Calculated properties

According to HSE06 ΔSCF on r²SCAN+rVV10 geometries, a Si atom (in C3H9Si; bonded to 3 C, and to O of the surface) of the adsorbed product of the step O-H* + SiMe3(NMe2) → O-SiMe3* + HNMe2 on hydroxylated hexagonal La2O3(0001), with 10.0 OH per nm² (coverage 0.83 per nm²) (remark: not checked against measurements; one of several forms of this termination; the surface is metastable, as it has a lower form; the product may have lower forms; a little less sure, as it converged slowly) has a Si 2p3/2 XPS chemical shift vs. Si bonded to N and 3 C in gas-phase DMATMS of -1.33 eV.
At the hybrid DFT (HSE06) level, tetragonal (P42/nmc) HfO2:Nb,N with Nb at a cation-site fraction of 12.5% and N at an anion-site fraction of 6.25% (relaxed lattice parameters and positions (zero stress), one Hf28Nb4O60N4 SQS, no configurational averaging) (remark: not checked against measurements; the tetragonal cell is distorted, and is tetragonal only on average) shows a mean high-frequency relative permittivity of 4.76.
At the DFT (r2SCAN) level, an In atom (with a share of the trapped electrons; neighbours O at 2.16, 2.20, 2.25 and 2.27 Å; nearest metal In at 2.78 Å; 1.99 Å from the defect) at an O vacancy holding one H (charge -1; as H on metal; the missing O was bonded to 3 In; nearest metals In at 1.8 Å, In at 2.0 Å, In at 2.5 Å, Zn at 2.6 Å and In at 3.6 Å) in amorphous phase of In-Ga-Zn-O with 3:1:1 cation stoichiometry (remark: a learned potential made the glass; metals trap two of the electrons, and in HSE06 such forms are almost never as stable as charge +1) shows a s-electron gain inside the atomic sphere vs. the same atom with no defect of 0.12.
According to r²SCAN on r²SCAN+rVV10 geometries, a surface Al atom (bonded to 5 O; 1.4 Å below the adsorbate-free surface's top heavy atom) beside intact adsorbed SnF4 on hydroxyl-covered (0001) face of alpha-Al2O3 bearing 15.3 bridged OH groups per square nanometre (coverage = 0.73/nm2) (remark: at best metastable, as a reacted form is lower; a bond of the surface opens) has a Bader charge on Al in the ground state of 2.50 e and a q_Bader(Al) with the core hole (hole charge included) of 2.96 e.